| crystal | symmetry | case | theory | result |
|---|---|---|---|---|
| Mo2NbCN2 | Pm, monoclinic | - | GGA-PBEsol | min. N–1NN distance 1.970 angstrom; longest N bond length in the first coordination shell 2.155 angstrom |
| In4TeSeS2 | - | sheet | GLLB-SC | electron effective mass 0.24 m_0 |